Q: What does PBEsol give for Au diffusion along the coincidence interface of Rh(111) with Al-terminated α-Al₂O₃(0001) (periodic interface cell with 3:1 surface cells, 30° between the lattices, Al₂O₃ strain -2.2% × -2.2%) (remark: the same calculation in r2SCAN missed its lab check; an idealized interface; the cell's two interfaces act on each other across the thin layer)?
A: The energy penalty for substitutional occupancy by Au relative to its most stable state there is 0.00 eV and the energy of substitutional Au paired with an Rh-site vacancy, relative to the lowest-energy Au state there is 0.88 eV.

Q: What does RPBE give for Au diffusion along the Σ11 (113)[11̄0] symmetric tilt grain boundary in fcc Rh (remark: the same calculation in r2SCAN missed its lab check)?
A: The energy penalty for substitutional occupancy by Au relative to its most stable state there is 0.00 eV and the energy of substitutional Au paired with an Rh-site vacancy, relative to the lowest-energy Au state there is 1.17 eV.